Simulation summary

1. ThTl2Se3 in P21/m: r2SCAN+rVV10 bulk modulus B0 32 GPa
2. HgGeS in Pmmn: r2SCAN+rVV10 bulk modulus B0 25 GPa